Simulation summary

crystal & symmetry & case & theory & remark & result \\
\hline
C₆H₃Cl₂NO₂ & P2₁/m & at 6 GPa & AM05 & doubtful & hole mass (harmonic mean over directions) 3.717 m_e \\
Mo₂W₂SSe₇ & P3m1 & +1.5% biaxial strain in the (0001) plane, other dimensions held & GFN1-xTB (tight binding) & doubtful: it relaxed to a cell whose proportions differ from the given one's by over 8% & hole mass (harmonic mean over directions) 0.838 m_e; energy relative to the unstrained cell 4.757 meV/atom; mean in-plane stress, positive in tension 2.600 GPa \\
Ga₂BPAs₂ & Imm2 & +2% biaxial strain in the (001) plane & r²SCAN+D3(BJ) & - & hole mass (harmonic mean over directions) 0.187 m_e; energy relative to the unstrained cell 7.694 meV/atom; mean in-plane stress, positive in tension 3.267 GPa \\
strontium nickelate & P6₃mc & -2.25% biaxial strain in the (11-20) plane, other dimensions held & DFT (PBEsol) & doubtful & hole mass (harmonic mean over directions) 3.351 m_e \\